Relaxed structures from a DFT study of interstitial Si near the interface of HfO2/SiO2 on Si(001)

They can include metastable forms and reference structures, such as a clean host or a free molecule. Learned potentials proposed many of the starting structures, and made any amorphous part.

A periodic cell (H8Hf66O260Si245, charge +1, net moment 1 μB), relaxed in HSE06:
579
Lattice="10.8885 10.8885 0 -10.8885 10.8885 0 1.0762 -0.3654 37.9438" pbc="T T T"
O -8.03 13.611 0.15
O 2.859 13.613 0.148
O -2.561 8.109 0.207
O -2.562 18.996 0.207
Si -1.42 9.263 0.264
Si -6.853 14.734 0.287
Si 4.035 14.736 0.287
Si -1.421 20.151 0.267
Si 1.6 1.726 0.42
Si 2.011 7.052 0.373
Si -6.779 9.387 0.425
Si 4.11 9.387 0.424
Si 1.601 12.614 0.417
Si 2.011 17.94 0.376
Si -3.68 6.971 0.498
Si -3.681 17.858 0.497
Si -1.706 3.572 0.618
Si -3.378 12.681 0.579
Si 7.512 12.683 0.58
Si -1.707 14.459 0.617
Si 0.25 8.147 1.545
Si 0.249 19.035 1.547
Si -8.055 10.94 1.62
Si 2.834 10.941 1.619
Si 3.032 5.459 1.714
Si -5.249 8.192 1.744
Si 5.64 8.192 1.744
Si -2.401 10.902 1.714
Si 8.487 10.902 1.714
Si -5.212 13.667 1.66
Si 5.676 13.668 1.659
Si 3.031 16.347 1.716
Si -2.573 5.385 1.8
Si -2.573 16.272 1.8
Si 0.107 2.762 1.854
Si 0.107 13.649 1.851
Si -1.095 6.793 2.992
Si -9.356 9.533 2.996
Si 1.533 9.534 2.994
Si -3.85 9.57 3.044
Si 7.038 9.57 3.043
Si -6.613 12.265 2.976
Si 4.276 12.266 2.975
Si -1.097 17.681 2.992
Si 1.565 4.158 3.063
Si -6.542 6.8 3.122
Si 4.347 6.799 3.121
Si 1.564 15.046 3.063
Si -1.1 1.291 3.188
Si -3.96 4.107 3.155
Si -1.099 12.18 3.187
Si -3.96 14.995 3.155
Si -2.535 2.708 4.429
Si 0.219 5.489 4.434
Si -7.972 8.19 4.379
Si -2.478 8.164 4.364
Si 2.917 8.191 4.378
Si -5.254 10.916 4.378
Si 5.635 10.916 4.377
Si -7.955 13.628 4.372
Si -2.534 13.596 4.429
Si 2.933 13.628 4.371
Si 0.218 16.377 4.434
Si -2.478 19.052 4.363
Si -5.241 5.468 4.53
Si -10.627 10.836 4.49
Si 0.262 10.836 4.489
Si -5.241 16.356 4.53
Si -1.151 4.091 5.762
Si 4.256 4.082 5.794
Si -3.826 6.836 5.795
Si 1.573 6.846 5.77
Si -6.599 9.544 5.752
Si -1.147 9.498 5.785
Si 4.29 9.544 5.751
Si -9.278 12.261 5.779
Si -3.902 12.253 5.771
Si 1.611 12.261 5.778
Si 6.986 12.252 5.77
Si -1.152 14.981 5.763
Si 4.255 14.97 5.794
Si -3.826 17.725 5.794
Si 1.572 17.734 5.771
Si -1.148 20.385 5.786
Si 0.218 2.729 7.12
Si 2.915 5.474 7.124
Si -5.222 8.192 7.126
Si 5.667 8.193 7.126
Si -7.932 10.908 7.15
Si -2.52 10.887 7.101
Si 2.958 10.908 7.149
Si 8.367 10.886 7.102
Si -5.246 13.62 7.129
Si 0.219 13.619 7.12
Si 5.641 13.618 7.128
Si 2.913 16.361 7.124
Si -2.491 5.449 7.152
Si 0.212 8.16 7.153
Si -2.491 16.34 7.153
Si 0.21 19.048 7.155
Si -1.167 1.362 8.46
Si -3.884 4.083 8.483
Si 1.565 4.117 8.476
Si -6.591 6.812 8.476
Si -1.139 6.808 8.522
Si 4.301 6.812 8.476
Si -9.314 9.533 8.486
Si -3.856 9.549 8.487
Si 1.577 9.531 8.484
Si 7.031 9.55 8.49
Si -6.569 12.271 8.511
Si -1.168 12.254 8.46
Si 4.319 12.269 8.512
Si -3.885 14.975 8.485
Si 1.565 15.005 8.478
Si -1.14 17.698 8.526
Si 2.959 2.789 9.823
Si -5.239 5.446 9.843
Si 5.653 5.451 9.849
Si -7.933 8.184 9.842
Si 2.961 8.185 9.842
Si 0.176 10.874 9.81
Si 11.062 10.873 9.816
Si -2.534 13.602 9.838
Si 8.352 13.594 9.837
Si 2.958 13.674 9.824
Si 0.216 5.446 9.871
Si -2.517 8.179 9.861
Si 8.371 8.182 9.865
Si -5.188 10.916 9.854
Si 5.698 10.916 9.859
Si 0.216 16.333 9.873
Si 1.569 1.385 11.057
Si 1.567 12.269 11.059
Si -1.198 4.083 11.173
Si -3.899 6.817 11.196
Si 1.596 6.825 11.199
Si 6.991 6.823 11.206
Si -6.53 9.539 11.178
Si -1.176 9.544 11.242
Si 4.359 9.537 11.187
Si -1.198 14.977 11.181
Si 1.592 17.713 11.204
Si 4.319 4.111 11.257
Si 9.71 9.543 11.25
Si -3.857 12.255 11.268
Si 7.032 12.25 11.275
Si 4.321 14.996 11.256
Si 0.181 2.661 12.415
Si -7.914 10.979 12.386
Si 2.97 10.975 12.391
Si 0.182 13.548 12.415
Si -2.554 5.454 12.544
Si 2.971 5.525 12.595
Si -5.207 8.18 12.607
Si 0.233 8.185 12.551
Si 5.687 8.187 12.623
Si -5.206 13.625 12.64
Si 5.68 13.622 12.645
Si -2.544 16.36 12.554
Si 2.972 16.408 12.591
Si 0.225 19.067 12.561
Si -2.546 10.861 12.671
Si 8.336 10.854 12.684
Si 1.536 4.05 13.694
Si -9.215 9.61 13.724
Si 1.671 9.61 13.739
Si 1.537 14.936 13.691
Si -1.145 6.808 13.872
Si -6.606 12.213 13.913
Si -1.095 12.217 13.909
Si 4.283 12.206 13.914
Si 9.796 12.217 13.905
Si -1.152 17.711 13.912
Si -6.628 6.925 14.034
Si 4.256 6.931 14.04
Si -3.873 15.023 14.001
Si 7.016 15.012 14.014
Si -3.882 9.491 14.108
Si 7.011 9.485 14.142
Si 0.04 5.184 15.044
Si 0.049 16.074 15.046
Si 0.569 0.192 15.142
Si 2.623 2.525 15.054
Si 2.629 13.416 15.05
Si -2.155 2.967 15.168
Si -7.607 8.778 15.197
Si 3.285 8.786 15.213
Si -5.787 10.402 15.202
Si 5.104 10.41 15.221
Si 0.569 11.088 15.153
Si -2.16 13.869 15.154
Si -5.02 5.779 15.301
Si 5.862 5.777 15.299
Si -2.636 7.847 15.374
Si 8.25 7.849 15.452
O 1.569 1.4 15.592
O 1.571 12.295 15.595
O -1.047 14.98 15.648
O -1.057 4.1 15.656
O -3.804 6.779 15.753
O 7.071 6.769 15.758
H 0.788 5.83 16.147
H 0.833 16.692 16.139
O 3.04 3.344 16.396
O 3.058 14.229 16.392
O -2.721 13.106 16.492
O 8.2 13.072 16.501
O 0.323 21.143 16.541
O 0.329 10.278 16.569
H -5.496 10.821 16.608
H 5.381 10.839 16.622
O 5.132 5.41 16.71
O 2.499 8.675 16.69
O 5.153 16.331 16.727
O 2.506 19.554 16.671
O -1.932 8.118 16.873
O -1.964 18.987 16.94
Si 1.314 9.409 17.536
Si 1.298 20.267 17.512
O 6.461 14.411 17.842
Si 2.575 3.417 17.939
Si 2.604 14.287 17.94
O -4.424 14.439 17.909
Si -3.019 13.65 17.978
Si 7.861 13.612 17.984
O -0.823 16.827 17.997
O 1.057 4.034 18.059
Si 5.31 4.664 18.118
O -0.87 5.979 18.082
Si -1.073 7.566 18.132
O 1.08 14.875 18.08
Si 5.328 15.53 18.107
O 0.34 8.31 18.247
Si -1.083 18.416 18.185
O 0.351 19.162 18.214
O -1.685 3.528 18.464
O -1.66 14.394 18.475
O 2.641 1.942 18.568
O 3.817 4.236 18.616
O 2.723 12.81 18.564
O 3.834 15.126 18.612
Si -0.371 15.404 18.641
Si -0.394 4.515 18.653
O -8.906 10.289 18.663
O 1.987 10.296 18.705
Si -3.95 8.807 18.791
O -3.403 12.413 18.946
O 7.476 12.417 18.976
O -4.901 5.511 19.305
O 5.944 5.576 19.296
O -2.042 7.979 19.51
Si -8.835 11.67 19.505
Si 2.128 11.683 19.534
O -1.86 18.657 19.619
O 0.548 1.263 19.887
O -4.019 10.078 19.942
O 0.641 12.227 19.922
O 6.654 10.096 19.972
O -0.171 4.711 20.225
O -0.171 15.623 20.217
Si 7.526 11.451 20.254
Si -3.244 11.554 20.272
O -1.679 11.234 20.429
O 9.115 11.148 20.457
Si -4.518 5.133 20.83
O -7.959 11.494 20.845
Si -4.506 16.082 20.81
O 2.98 11.491 20.883
Si -0.505 1.027 21.061
O -3.085 4.479 21.126
Si -0.415 11.983 21.083
O -3.067 15.421 21.091
Si -1.746 8.034 21.198
Si -1.699 18.893 21.217
Hf 5.988 8.811 21.291
Hf -4.992 8.669 21.403
O -5.615 15.056 21.437
O -4.535 6.612 21.531
O 6.372 6.667 21.508
O -0.535 8.939 21.541
O 5.239 15.03 21.451
O -3.828 12.081 21.637
O 7.062 12.108 21.644
O -0.545 19.852 21.625
O 3.242 5.769 21.666
O 3.196 16.628 21.699
Hf -1.179 4.452 21.836
O -6.831 8.193 21.828
Hf -1.169 15.386 21.837
O -0.855 2.414 21.902
O -1.642 6.578 21.932
O 4.146 8.239 21.882
O -0.817 13.332 21.937
O -3.065 8.583 22.032
O 7.84 8.571 22.032
O 1.55 7.71 22.138
O -1.585 17.478 22.062
O 2.851 3.153 22.168
Si 3.881 4.379 22.193
O 2.822 14.03 22.21
Si 3.857 15.249 22.222
O 1.488 18.562 22.205
O 0.152 0.285 22.343
O 0.168 11.165 22.344
Si 3.012 7.197 22.37
Si 2.948 18.052 22.402
O -5.573 10.297 22.564
O 5.41 10.264 22.584
Hf -7.75 11.927 22.758
Hf 3.129 11.927 22.814
O 0.385 4.824 23.148
Hf 0.689 9.229 23.114
O 0.386 15.72 23.168
Hf 0.666 20.135 23.158
Hf -3.296 6.631 23.327
O -8.319 9.962 23.284
O 2.573 9.952 23.292
Hf -3.318 17.538 23.331
Hf -4.342 11.725 23.549
Hf 6.572 11.747 23.532
O -6.009 12.836 23.586
O 4.886 12.841 23.581
O 1.588 1.823 23.723
O 3.831 4.612 23.846
O -4.421 5.028 23.833
O 1.566 12.705 23.753
O -4.423 15.908 23.822
O -2.032 4.898 23.923
O -5.031 7.648 23.946
O 3.83 15.496 23.871
O -2.041 15.766 23.95
Hf -0.452 1.55 23.96
O 3.342 7.219 24.041
Hf -0.465 12.432 23.986
O -2.506 12.866 23.992
O 8.406 12.888 24.006
O 5.873 7.617 24.053
Hf 4.442 9.196 24.127
O 3.335 18.118 24.058
Hf 1.841 3.833 24.174
Hf -6.495 9.241 24.168
Hf 1.822 14.721 24.201
O 0.571 7.824 24.65
O -0.269 10.598 24.731
O 10.629 10.617 24.742
O 0.557 18.731 24.7
Hf -0.455 6.029 24.755
O -2.153 7.452 24.767
Hf -0.474 16.932 24.753
O -2.168 18.339 24.79
O -4.677 10.148 24.886
O 6.209 10.17 24.903
Hf 5.036 5.921 24.991
Hf -3.4 14.501 25.009
Hf 7.491 14.505 25.016
Hf 5.031 16.833 24.983
O -7.174 11.205 25.078
O 3.699 11.238 25.052
O 0.11 3.082 25.255
O 0.097 13.964 25.274
O 1.38 5.486 25.466
O -4.327 12.554 25.529
O 6.57 12.587 25.528
O 1.365 16.38 25.479
Hf -6.365 13.086 25.721
Hf 4.532 13.095 25.714
O 2.705 3.013 25.891
O 2.704 13.9 25.909
O -5.314 14.893 25.918
O 5.58 14.919 25.927
Hf 2.159 7.326 26.014
O 3.705 8.787 26.024
Hf 2.142 18.208 26.036
O -7.188 8.779 26.056
O -4.206 6.304 26.306
O 6.692 6.267 26.329
O 3.754 6.036 26.51
O -2.295 9.773 26.516
O 8.6 9.778 26.53
O 3.754 16.922 26.509
O -1.113 6.005 26.613
O -1.117 16.888 26.621
Hf -2.593 7.596 26.783
Hf 8.291 7.588 26.794
Hf -0.371 10.425 26.795
Hf 10.516 10.439 26.805
Hf 6.813 10.648 26.767
Hf -4.075 10.651 26.763
O 1.441 11.663 26.848
O 1.452 0.785 26.859
O -2.906 3.776 26.902
O 1.276 9.124 26.867
Hf -7.885 10.477 26.946
Hf 3.008 10.481 26.907
O -2.917 14.64 26.904
O 1.273 20.021 26.893
O -0.964 1.471 27.044
O -0.975 12.343 27.035
Hf 0.928 2.723 27.17
Hf 0.929 13.601 27.184
O 4.686 11.79 27.338
O -6.207 11.793 27.355
O -4.391 8.831 27.566
O 6.502 8.823 27.564
Hf -4.39 4.934 27.885
Hf -4.382 15.812 27.902
O -0.919 7.948 28.014
O -0.924 18.826 28.031
O 1.946 6.913 28.067
O 1.945 17.8 28.082
O -0.511 3.929 28.203
O -3.637 12.028 28.185
O 7.253 12.044 28.18
O -0.516 14.804 28.207
O 2.238 3.791 28.32
O 2.231 14.684 28.33
Hf -2.026 13.386 28.381
Hf 8.864 13.4 28.385
Hf 3.375 5.475 28.498
O -2.879 6.198 28.531
O -5.983 14.572 28.46
O 4.905 14.576 28.454
Hf 3.375 16.361 28.503
O -2.876 17.069 28.555
Hf -0.947 5.869 28.759
O -5.673 6.404 28.844
O 5.214 6.4 28.849
Hf -0.945 16.748 28.764
O -8.13 9.732 28.896
O 2.764 9.734 28.868
O -0.272 10.334 28.868
O 10.61 10.337 28.875
Hf 0.831 8.518 28.977
Hf 0.817 19.405 28.992
Hf -5.3 12.777 29.211
Hf 5.59 12.783 29.205
O 0.919 12.76 29.35
O 0.912 1.878 29.357
Hf -5.122 8.341 29.401
Hf 5.764 8.339 29.398
O -3.595 14.358 29.41
O 7.292 14.376 29.403
O 5.4 10.494 29.641
O -5.486 10.495 29.652
O -7.165 12.407 29.901
O 3.726 12.408 29.894
O 0.171 6.945 30.105
O 0.172 17.824 30.117
Hf 2.346 2.979 30.209
Hf 2.348 13.865 30.214
O -1.624 12.763 30.265
O 9.258 12.773 30.267
O 2.891 5.109 30.377
O -3.512 8.222 30.383
O 7.373 8.226 30.382
O 2.902 15.994 30.383
Hf -7.275 10.38 30.54
Hf 3.606 10.378 30.521
Hf -0.001 11.378 30.585
Hf 10.884 11.382 30.591
O -1.351 4.662 30.758
O -1.351 15.543 30.763
O -6.473 8.494 30.902
O 4.408 8.494 30.893
O 0.901 9.365 30.88
O 0.878 20.252 30.892
O -5.04 13.389 31.246
O 5.847 13.397 31.239
Hf -2.966 14.136 31.406
Hf 7.92 14.142 31.403
O 1.933 0.853 31.606
O 1.939 11.748 31.599
O 1.057 3.695 31.665
O 1.057 14.582 31.666
Si -3.174 8.412 31.95
Si 7.71 8.415 31.949
Si -0.309 4.506 31.974
Si -0.31 15.39 31.979
O 3.504 3.392 32.065
O -3.819 4.931 32.094
Hf 0.274 7.873 32.148
O 3.503 14.278 32.07
O -3.821 15.814 32.094
O -1.714 7.85 32.196
O -1.72 18.737 32.2
Hf 0.267 18.756 32.156
O 2.401 7.22 32.257
O -3.421 9.956 32.329
O 7.465 9.959 32.329
O -1.01 10.989 32.276
O 9.871 11.002 32.28
O 2.4 18.106 32.261
Hf 2.517 5.195 32.466
Si -6.067 13.487 32.515
Si 4.826 13.489 32.515
Hf 2.516 16.081 32.47
O 0.354 5.822 32.614
O -3.073 12.598 32.629
O 7.806 12.604 32.629
O 0.353 16.704 32.623
O -7.689 9.844 32.7
O 3.202 9.847 32.691
O -4.378 7.595 32.765
O 6.505 7.595 32.761
Si -2.476 11.141 32.932
Si 8.404 11.148 32.933
O -6.648 12.005 32.865
O 4.248 12.006 32.866
O 4.73 5.96 32.951
Hf -6.833 7.959 32.971
Hf 4.057 7.962 32.966
Si -8.159 11.365 32.997
Si 2.737 11.369 32.99
O 4.732 16.849 32.956
O -1.116 3.601 33.085
Si -4.508 5.947 33.108
Si 6.378 5.946 33.104
O -1.114 14.483 33.089
O 0.293 8.718 33.936
O -5.464 14.189 33.853
O 5.427 14.192 33.853
O 0.29 19.607 33.94
O 1.914 0.784 34.316
O 1.919 11.676 34.309
O 2.44 5.221 34.422
O 2.442 16.108 34.425
O -3.7 5.845 34.518
O -3.702 16.735 34.515
O -2.622 10.963 34.553
O 8.259 10.967 34.553
Si -0.902 3.44 34.747
O 3.416 7.633 34.816
Si -0.902 14.326 34.75
O 3.415 18.52 34.822
O 0.621 2.883 35.091
O 0.621 13.77 35.093
O 3.484 2.522 35.335
O -1.258 4.911 35.298
O -1.629 7.461 35.252
O -2.095 13.394 35.266
O 3.484 13.414 35.334
O 8.793 13.397 35.263
O -1.262 15.797 35.299
O -1.63 18.348 35.254
Si 2.445 6.47 35.444
Si -0.138 8.14 35.371
Si -5.781 13.672 35.384
Si 5.108 13.677 35.383
Si 2.444 17.357 35.448
Si -0.139 19.027 35.374
Si 1.952 1.948 35.456
Si -2.405 6.061 35.487
O -4.687 12.454 35.52
O 6.201 12.46 35.523
Si 1.955 12.836 35.453
Si -2.408 16.948 35.487
Si -3.076 12.132 35.57
Si 7.812 12.137 35.571
O 0.94 6.993 35.728
O 0.937 17.878 35.73
O -0.087 9.218 36.613
O -5.456 14.675 36.626
O 5.431 14.681 36.626
O -0.087 20.105 36.615
O 1.869 1.253 36.914
O 2.871 5.907 36.906
O 1.873 12.138 36.91
O 2.868 16.794 36.91
O -3.027 6 36.983
O -3.03 16.888 36.983
O -2.741 11.681 37.072
O 8.151 11.685 37.071
H -0.155 3.629 37.229
H -5.058 9.594 37.157
H 5.832 9.594 37.157
H -0.157 14.517 37.228
O -6.788 7.892 37.897
O 4.101 7.893 37.895
